First-principles data

Within r2SCAN-D4//ωB97X-D3(BJ), the gas-phase ion-pair formation e⁻ + Si(nBu)Cl2 → SiCl2⁻ + nBu⁺ (rearranged) + e⁻ (remark: not checked against measurements) is found to have a 0 K thermochemical threshold energy of 7.76 eV.

The reaction GeH2* → Ge* + H2(g) (elimination from an adsorbed fragment; the group's H leaves with one of its own H atoms) bridging neighbouring atoms of two dimers in one row (Ge and Ge) on otherwise clean Ge(001)-2×1 (2.56 nm² cell) was studied in transition-state theory on RPBE//r2SCAN+rVV10 (remark: not checked against measurements; a higher saddle may lie on the way; other bonds change too; the surface rearranged as it relaxed), where its common logarithm of the reaction rate constant over the barrier (s⁻¹) at T = 300 °C equals 3.1, its common logarithm of the reaction rate constant over the barrier (s⁻¹) at T = 400 °C equals 4.7 and its common logarithm of the reaction rate constant over the barrier (s⁻¹) at T = 500 °C equals 5.8.

Within ωB97M-V//r2SCAN+rVV10, the etch step (*Si)SiH(OH)2 → *SiH + Si(OH)2(g) (Si(OH)2 leaving) on Si(111), with one H on each top Si atom (1.15 nm² cell) (remark: r2SCAN+rVV10 missed its lab check on desorption) is found to have a ΔE$_{rxn}$ including desorption of the products of 1.50 eV and an energy change on desorption of the gaseous product of 0.21 eV.

Within transition-state theory on PBE0-D3(BJ), the gas-phase reaction SiH2Cl2 + NH3 → SiH2Cl(NH2) + HCl (remark: not checked against measurements; the saddle lies below the separated products; the barrier from the reactants' complex may be much higher) is found to have a log10 of the pseudo-first-order rate coefficient (s⁻¹) at 200 °C under 100 Pa of the co-reactant of -1.0, a log10 of the pseudo-first-order rate coefficient (s⁻¹) at 300 °C under 100 Pa of the co-reactant of -0.4 and a log10 of the pseudo-first-order rate coefficient (s⁻¹) at 400 °C under 100 Pa of the co-reactant of 0.1.

Within CCSD(T)//ωB97X-D3(BJ), the gas-phase dissociation tBuCl → CH3CClCH3 + CH3 (parent molecule: tert-butyl chloride) (remark: not checked against measurements) is found to have a bond dissociation energy at 0 K of 3.72 eV.

a shorted capacitor of polar (Pca21) Hf0.5Zr0.5O2 (001) between Ti-ended TiN(111) electrodes (8 cation planes thick, ordered alloy, rock-salt TiN strained to fit the film, abrupt single-domain model, polarization counted from cubic fluorite, with 1/2 F added for each outermost cation at its top interface, polarized away from the top interface) was studied in r2SCAN+rVV10 (remark: not checked against measurements), where its out-of-plane electric field E$_{z}$ inside the film (negative if antiparallel to P) equals -0.1 MV/cm.

the gas-phase reaction RhCl(CO)$_{2}$ + HI → RhI(CO)$_{2}$ + HCl was studied in PBE0-D3(BJ)//ωB97X-D3(BJ) (remark: the same calculation in ωB97M-V missed its lab check on transition metals' reaction enthalpies), where its ΔH$_{r}$(T = 298 K) equals -32.5 kJ mol⁻¹.

Within r2SCAN on r2SCAN+rVV10 geometries, Y_Al–O_N pair at the 180° (10$\bar{1}$0) domain wall in wurtzite AlN (the zigzag inversion boundary IDB*, charge +1, defect at (0.333, 0.667, 0) and (0.333, 0.667, -0.5) of the non-polar parent's cell, one defect per 93 Å² of wall, wall moving held flat) (remark: not checked against measurements) is found to have a pristine-wall migration barrier for the same area of wall of 3.110 eV.

An N atom (in C10H26HfN3; bonded to H, C and Hf; accepting an H bond from O) of the adsorbed product of the step O-Hf(NEt2)3* → O-Hf(NHEt)(NEt2)2* + CH2=CH2 (earlier: Hf(NEt2)4 binds at O-H and loses NEt2 as HNEt2) on (101) face of alpha-cristobalite SiO$_{2}$ carrying 4.9 hydroxyls per square nanometre as single silanols (coverage 0.61 per nm²) was studied in r2SCAN ΔSCF on r2SCAN+rVV10 geometries (remark: not checked against measurements; the product may have lower forms), where its core-level N 1s binding-energy shift (relative to N bonded to 2 C and Hf in gaseous Hf(NEt2)4) equals 0.62 eV, its initial-state part of the N 1s shift (relative to N bonded to 2 C and Hf in gaseous Hf(NEt2)4) equals 0.82 eV and its final-state (screening) part of the N 1s shift (relative to N bonded to 2 C and Hf in gaseous Hf(NEt2)4) equals -0.20 eV.

Within r2SCAN+rVV10, polar orthorhombic (Pca21) Hf0.5Zr0.5O2 with Al on 6.25% of the cation sites and compensating vacancies on 1.56% of the O sites ((111) film at +2% biaxial strain, one quasi-random Hf15Zr15Al2O63 cell) (remark: not checked against measurements) is found to have an a-axis lattice constant of 5.273 angstrom, a unit-cell dimension along the b axis of 5.072 angstrom and a c of 5.062 angstrom.

Within r²SCAN, As on Ga's site next to O on As's site in zinc-blende GaAs in F-43m (in its lowest form at each charge) is found to have a lowest eigenvalue of the elastic dipole tensor in charge state -1, with the Fermi level at the VBM (positive for lattice expansion) of -14.3 eV, a median eigenvalue of P$_{ij}$ for q = -1 and E$_{F}$ = E$_{v}$ (positive = lattice expansion) of -6.3 eV and a highest principal component of the elastic dipole tensor, P$_{max}$ (charge state -1, Fermi level at the valence band maximum, positive for expansion of the host) of 1.9 eV.

a free-standing (111) film of 5 cation layers cut from cubic P-43m ZrO2 (with 1 HF taken up on each face per 45 Å² cell) was studied in one-shot HSE06 on r2SCAN+rVV10 orbitals and geometries (remark: not checked against measurements; the film left that phase as it relaxed, and what it became depends on the search), where its slab energy in excess of the bulk crystal and free HF at 0 K, divided by the total area of both surfaces equals 0.268 J/m² and its ΔE vs. bulk m-phase (P21/c) and free HF at 0 K equals 201.9 meV per cation.

Within LDA, the 4-formula-unit SrTiO$_{3}$ perovskite supercell with 1 La substituted for Sr and 1 Al for Ti (lowest arrangement found, (001) film clamped to the lattice of SrVO3, space group P2, pseudocubic axes a ≤ b) (remark: not checked against measurements; for one orientation of the dopants; omits the quantum motion that keeps real SrTiO3 non-polar; includes local shifts around the defects) is found to have a mean polar displacement Δ_Ti along a of 0.000 angstrom, an average b-axis polar displacement of titanium atoms of 0.000 angstrom, an average polar displacement of Ti along c of 0.005 angstrom and a polarization P from ionic displacements and formal charges of 0.5 μC cm⁻².

Within harmonic transition-state theory on rev-vdW-DF2, the MoCl$_{5}$ + B → MoCl$_{4}$ + BCl reaction with all species adsorbed on Mo(110) (remark: this method missed its lab check on barriers; a lower path, on which other bonds change too, may exist; only an estimate, as no saddle converged) is found to have a log10 of the forward reaction rate per site in s⁻¹ at unit coverages and 200 °C of 6.0, a log10 of the forward reaction rate per site in s⁻¹ at unit coverages and 300 °C of 7.3, a log10 of the forward reaction rate per site in s⁻¹ at unit coverages and 400 °C of 8.2 and a log10 k$_{b}$ (s⁻¹ per site, unit coverages) at 300 °C of 0.8.

Within HSE, Cr_Mo in free-standing monolayer 2H-MoS$_{2}$ is found to have a thermodynamically stable charge state with the Fermi level at mid-gap of 0.00 e, a highest accessible stable charge state q of 0.00 e and a minimum stable charge state of -1 e.

Within r²SCAN, an O atom (bonded to 2 Ga and 1 Zn; 3.35 Å from the defect) at an O vacancy (charge 0; the missing O was bonded to 2 In, 1 Ga and 1 Zn; nearest metals Ga at 1.6 Å, In at 1.8 Å, Zn at 2.3 Å, In at 2.7 Å and In at 3.5 Å) in a-InGaZnO (In:Ga:Zn = 5:1:6) (remark: such values missed their lab check; a learned potential made the glass) is found to have a ¹⁷O C_Q of 4.89 MHz and a quadrupolar asymmetry parameter η$_{Q}$ of 0.28.

The reaction N-H* + SiH2I2 → N-SiH2I* + HI (first ligand exchange) on β-Si3N4(0001) with 6.0 NH2 and 6.0 NH per nm² (1.50 nm² cell) was studied in ωB97M-V//r2SCAN+rVV10 (remark: r2SCAN+rVV10 missed its lab check on barriers), where its ΔE‡ (from the adsorbed state) equals 0.24 eV, its relative energy of the transition state (zero = separated reactants) equals -0.45 eV, its backward barrier from the adsorbed products equals 0.62 eV and its overall activation energy, largest rise from any state to a later one, with desorption included equals 0.84 eV.

Within r2SCAN+rVV10//rev-vdW-DF2, the reaction CH2C(CH)CH2* → CH2C(CH)CH* + H* on Ru/Si-terminated CsCl-type RuSi(110) (remark: not checked against measurements) is found to have a surface reaction energy ΔE, each adsorbate in its own cell of 0.41 eV.

Within optB88-vdW//rev-vdW-DF2, Cl adatom on Ir(111) precovered with 7.8 CO per nm² (1.03 nm² cell) (remark: the same calculation in rev-vdW-DF2 missed its lab check on clean surfaces; the layer rearranges into a higher form than its reference, and a lower one may exist) is found to have an E$_{ad}$ (negative = bound) of -2.81 eV and a ΔΔE_ads vs. clean surface (positive = weaker binding) of 0.31 eV.

Ge-Ge bond oxidation by aqueous peracetic acid (Ge cluster model GeH$_{2}$F-GeH$_{3}$) (3 further explicit waters, etchant at 1 mol/L, multistep oxidation) was studied in ωB97M-V/C-PCM//B3LYP-D4 (remark: this method missed its lab check; probably too high, as this functional overestimates saddles with a long O-O bond; ωB97M-V's barriers for Ge and SiGe are far above those from measured etch rates), where its Gibbs energy of activation at 25 °C taken as the largest increase from the reactants or any preceding minimum equals 133.7 kJ mol⁻¹ and its log10 k (Eyring, per bond, k in s⁻¹, 25 °C, 1 M etchant) equals -10.6.

the gas-phase dissociative electron attachment e⁻ + MoMeF2 → MoMeF + F⁻ was studied in PBE0-D3(BJ)//ωB97X-D3(BJ) (remark: not checked against measurements), where its 0 K thermochemical threshold energy equals 2.10 eV.

Within r2SCAN+rVV10, H2S adsorbed on bare wurtzite ZnO(10-10) (coverage 0.75 per nm², reacted: split into SH (on Zn) and H (on O), 1 S-H bond opened) is found to have a shortest adsorbate–surface S–Zn distance of 2.35 angstrom and a shortest adsorbate–surface H–O distance of 0.96 angstrom.

the reaction Co(iPr-amd)2(g) + Al(CH3CH(CH2)CH3)3(g) → CoAl(s) + 3 CH3C(CH2)CH3(g) + 10/3 CH3CCH(g) + 2 CH3CN(g) + 2 HCN(g) + 47/6 H2(g) (iPr-amd: N,N'-diisopropylacetamidinate) was studied in ωB97M-V with measured sublimation enthalpies and rev-vdW-DF2's formation energy of the solid (remark: this method missed its lab check), where its Δ$_{r}$H(298 K) equals 13.44 eV.

A freestanding 3.07-nm-thick (111)-oriented thin film of cubic CoSi$_{2}$ (cobalt disilicide) in #225 (30 atomic layers, both faces Si-terminated and cut 0.77 Å above the next Co layer, with 8.2 N atoms/nm² adsorbed in an ordered layer on the top face, 300 K, current along [1-21]) was studied in r²SCAN (remark: not checked against measurements; the adsorbed layer is unstable against desorbing as molecules), where its ballistic conductance per unit width for a Fermi level shift of -0.2 eV equals 30.3 G₀/nm, its ballistic conductance per unit width for a Fermi level shift of -0.1 eV equals 28.9 G₀/nm, its ballistic conductance per unit width for a Fermi level shift of +0.1 eV equals 26.5 G₀/nm and its ballistic conductance per unit width for a Fermi level shift of +0.2 eV equals 24.6 G₀/nm.